C11b MoSi2 / RPBE + Boltzmann transport (remark: the same calculation in r2SCAN missed its lab check) / electron mean free path λ along a at 295 K, from the ρλ product and the phonon-limited resistivity: 30.8 nm / electron mean free path λ along c at 295 K, from the ρλ product and the phonon-limited resistivity: 33.6 nm / electron mean free path along [100], weighted by contribution to the current, at 295 K: 32.9 nm / current-weighted electron mean free path along the c axis at 295 K: 34.5 nm
hexagonal WAl5 (space group P6_322) / RPBE + Boltzmann transport (remark: the same calculation in r2SCAN missed its lab check) / electron mean free path λ along a at 295 K, from the ρλ product and the phonon-limited resistivity: 21.5 nm / electron mean free path λ along c at 295 K, from the ρλ product and the phonon-limited resistivity: 18.8 nm / electron mean free path along [100], weighted by contribution to the current, at 295 K: 22.1 nm / current-weighted electron mean free path along the c axis at 295 K: 20.9 nm